At the r2SCAN meta-GGA level, Y2IrCoZn (Imm2) shows a length of lattice vector a of 4.147 Å, a b lattice parameter of 8.269 Å, a cell length c of 5.582 Å, a density ρ of 8.578 g/cm3, an average nearest-neighbor distance ⟨d_NN⟩ of 2.592 Å and a mean interatomic distance between cobalt and its 10 nearest neighbouring atoms of 2.829 Å.